Computed values

When HfTiTa₂Pt₂S₁₂ in P1 is calculated with BEEF-vdW (remark: doubtful: it includes the strain energy of another functional's geometry), the mixing energy relative to HfTaPtS₆ and TiTaPtS₆ in the Cm structure is -5.409 meV atom⁻¹.